Simulation summary

When C on Si's site next to F on O's site in α-quartz SiO2 [P3221] (charge -1, C1 symmetry, local vibrational mode: the 3rd highest of 3, in a phonon gap) is calculated with PBEsol at r2SCAN's lattice (remark: its lab check passed, but had no case like this), the harmonic vibrational frequency is 922 cm-1.

We ran PBEsol at r2SCAN's lattice on a complex of substitutional Pt and an O interstitial defect in Si-I (charge +1, Cs symmetry, local vibrational mode: the 2nd highest of 2, mostly of atoms other than the defect's O) and found that its harmonic frequency calculated in the 64-atom host supercell with one k-point is 581 cm-1.